Compound	Symmetry	Method	Result
lithium tetrafluoroaurate	#12	DD-r²SCANH with spin-orbit coupling	offset of the lowest direct gap above the band gap computed with DD-r²SCANH 0.11 eV
Nb3Au	Pm-3n	r2SCAN	crystallographic density D_x 11.12 g/cm^3; E_compound − E_competing phases 6 meV/atom; E_coh per atom 5.81 eV atom⁻¹; density of states at the Fermi level 1.39 per eV per atom
Ni3ZnB	Pm-3m	r2SCAN	E_f -0.13 eV atom⁻¹
BaMo3S3	P63/m	r2SCAN	G 34 GPa; Young's modulus 87 GPa